{"formula": "PtSeTe", "sg": "#12", "case": "(010) facet, 4.0 Å film", "xc": "mBEEF", "work function [eV]": 4.48}
{"formula": "Ca2Au2Zn", "sg": "#127", "case": "(100) facet, 7.3 Å film", "xc": "r2SCAN", "work function [eV]": 2.75}
{"formula": "vanadium aluminum carbide", "sg": "#160", "case": "(11-20) facet, 4.3 Å film", "xc": "r2SCAN+D3(BJ)-ATM", "work function [eV]": 4.12}
{"formula": "FePt2Ni", "case": "slab cut parallel to the (100) plane, about 9 Å thick, with Ru for the outermost Fe", "xc": "r2SCAN", "remark": "doubtful", "work function [eV]": 5.07}